| formula | space group | case | method | result |
|---|---|---|---|---|
| hexagonal ZnCu3Nb2 | P63/mmc, hexagonal | - | r2SCAN | reflectance at a wavelength of 450 nm 56 %; reflectance at a wavelength of 550 nm 62 %; reflectance at a wavelength of 633 nm 63 %; reflectance at a wavelength of 650 nm 62 % |
| trigonal NpScMgO6 | P-31c, trigonal | 237Np Mössbauer parameters | r2SCAN | neptunium isomer shift referenced to NpAl2 -83 mm/s; nuclear quadrupole coupling constant of neptunium 40.55 mm/s; EFG Vzz (Np) 20.7 ×10²¹ V/m²; η of the EFG at Np 0.00 |
| orthorhombic Mn3Co2O8 | Pmn21, orthorhombic | - | GW (G0W0 from r²SCAN) | computed bandgap 1.31 eV |
| monoclinic C2H4CdIN5 | P21/c, monoclinic | - | r²SCAN+rVV10 | mdh* 9.2 m_0; Nv at 300 K 7e+20 per cm³; ΔE(VB1–VB2) 0.00 eV |
| monoclinic GaRu2La6 | C2/m, monoclinic | - | r2SCAN | EFG Vzz (Ru) 15.3 ×10²¹ V/m²; η of the EFG at Ru 0.20; Ru NQCC (absolute value) 170 MHz; highest Ru NQR frequency 50.7 MHz; EFG Vzz (Ga) -2.97 ×10²¹ V/m²; η of the EFG at Ga 0.20 |
| ScNiZn11 | C2/m | - | r2SCAN | hyperbolic spectral bandwidth Δ(ħω) 0.00 eV; average imaginary part of the interband relative permittivity (800–2500 nm) 45 |
| Eu2Zn(BO3)2 | C2/m | - | r2SCAN | magnetization M 1.27 μB/atom |
| La5CuTi2O7S5 | Pnma | - | r²SCAN shifted to the HSE06 gap | refractive index n (λ → ∞) 2.41; electronic part of the relative permittivity (εel) 5.82; index of refraction at 589 nm 2.58; Δn (long-wavelength limit) 0.075; 589 nm birefringence 0.166; direct-transition absorption onset at α = 1 × 10⁴ cm⁻¹ 2.59 eV |